MgTaOsIr (F-43m) by r2SCAN -> ρ 15.98 g/cm3, signed distance to the hull of all other phases (positive above) -20 meV/atom, E_coh 6.77 eV atom⁻¹
Gd2CuO4 (I4/mmm) by r2SCAN+U+rVV10 -> rigidity modulus 73 GPa, elastic modulus 189 GPa
Ba2Ca3Si2N6 (P-1), site: Ca3 by r2SCAN+U ΔSCF, scaled to measurement -> first 4f-to-5d absorption energy E_abs of Ce(III) 1.65 eV
Zr24AsO47 (P1), (001) facet by PBEsol -> surface energy 1.1 J/m²
Mn2O3 (Pbcn) by r2SCAN -> formation enthalpy -2.0 eV atom⁻¹ [measured: Mn2O3 (Mn2O3 type, Ia-3): formation enthalpy = -232.1 kcal/mol (298 K)]
LaTh2Ru3 (P2/c) by r2SCAN -> bulk modulus K 96 GPa
Ca7Zn8Os(CO3)16 (R-3) by r2SCAN -> ρ 3.86 g/cm3, signed distance to the hull of all other phases (positive above) 37 meV/atom, E_coh 5.54 eV atom⁻¹
Li2CdSnSe4 (I-42m) by HSE06 -> calculated energy band gap 2.2 eV [measured: Li2CdSnSe4 (orthorhombic): band gap = 2.2 eV]
YUO4 (I41/amd) by HSE06 -> calculated energy band gap 2.6 eV
LaCo2Al9 (P6/mmm) by PBEsol -> ρ 4.09 g/cm3, signed distance to the hull of all other phases (positive above) 2 meV/atom, density of states at the Fermi level 0.31 per eV per atom
K2CaSnF6 (Pc) by r2SCAN+rVV10 -> V/N 17 A^3/atom
Ba2As (P-3m1), compare: mixture by LDA against the same mixture relaxed again -> LDA energy relative to the mixture of competing phases 81 meV/atom
LaPt3 (Pm-3m), (111) facet by r2SCAN -> surface energy 1.3 J/m²
ScPdSn (F-43m) by r2SCAN -> bulk modulus K 103 GPa
KNdTeSe (R3m) by r2SCAN+rVV10 -> formation enthalpy -1.8 eV atom⁻¹
Th2TiN4 (Cmce), point defect Vac_{N}^{0}, N-rich limit by r2SCAN -> defect formation enthalpy ΔHf 2.2 eV